| compound | case | method | remark | area-normalized net Bader charge of the bottom NbSi$_2$ slab [e/nm²] | net Bader charge per unit area of the Ru [e/nm²] | net Bader charge per unit area on the top NbSi$_2$ [e/nm²] |
|---|---|---|---|---|---|---|
| C40 NbSi2(0001) / 4 atomic planes of hcp Ru(0001) / C40 NbSi2(0001) junction | bottom-to-top order, commensurate at 1:3:1 surface unit cells, ≤1.6% strain, close-packed directions aligned | r2SCAN meta-GGA | an idealized interface | 4.4 | -8.7 | 4.4 |